Calculated properties

According to HSE06, a freestanding sheet of CrSCl has a net magnetic moment μ of 1.00 μ_B/atom.